Computed values

Task: estimate the BLYP result for Cu3CdTi4O12 (Im-3) (remark: of the electrons alone, at long wavelengths).
Answer: refractive index 3.28 and birefringence 0.000

Q: What does r2SCAN+rVV10 give for SrHI3O9 (P21/c)?
A: The lattice constant a is 7.016 Å, the lattice constant b is 15.834 Å, the lattice constant c is 7.293 Å and the cell angle β is 93.64 degrees.

Task: estimate the r2SCANh result for monoclinic La2Ti2O7 (remark: of the electrons alone, at long wavelengths).
Answer: refractive index 2.20 and birefringence 0.0939

Q: What does vdW-DF2 give for ZnCo2O4 (Fd-3m)?
A: The volume is 10.3 Å³/atom.